{"compound": "a-SiO2 with an OH site density of 4.1 sites/nm²", "system": "trimethylindium adsorbed on a full inhibitor layer of (dimethylamino)trimethylsilane (bound by SiMe3(NMe2) + H* → SiC3H9* + C2H7N; 2.8 per nm²), 1.45 nm² cell, gas at 10 Pa", "method": "transition-state theory on r2SCAN+rVV10", "remark": "not checked against measurements; one patch of a glass that a learned potential made; the slab has a lower form; with estimated vibrations", "log₁₀ of the equilibrium fractional surface coverage of the undissociated molecule at 250 °C, reactions excluded": -7.3}